Crystal & Symmetry & System & Theory & Remark & Distance between the In-P neighbours that the load stretches most (at 0% tensile strain) [Å] & Distance between the In-P neighbours that the load stretches most (at 1% tensile strain) [Å] & Distance between the In-P neighbours that the load stretches most (at 2.5% tensile strain) [Å] & Distance between the In-P neighbours that the load stretches most (at 5% tensile strain) [Å] & Distance between the In-P neighbours that the load stretches most (at 7.5% tensile strain) [Å] & Distance between the In-P neighbours that the load stretches most (at 10% tensile strain) [Å] \\
\hline
InP & F-43m & ordered alloy with C on 1 of 8 In sites, neutral In7CP8 cell of symmetry R3m, in tension along [111], other stresses relaxed & DFT (r2SCAN) & the cell distorts with no load, and only one orientation of that was followed & 2.541 & 2.555 & 2.579 & 2.623 & 2.674 & 2.736 \\